{"compound": "SnAl4O8", "space_group": "C2/m, #12", "method": "DFT-HSE06", "computed smallest direct gap [eV]": 4.40}
{"compound": "SrNb2Se4", "space_group": "Pbcm", "method": "DFT-HSE06", "computed smallest direct gap [eV]": 1.20, "computed SOC-corrected band gap [eV]": 1.07}
{"compound": "Ga5Li3N6", "space_group": "Cm, #8", "method": "DFT-HSE06", "computed smallest direct gap [eV]": 2.84, "ρ [g/cm³]": 5.14}
{"compound": "Bi2OF4", "space_group": "C2/c", "method": "DFT-HSE06", "computed smallest direct gap [eV]": 5.83}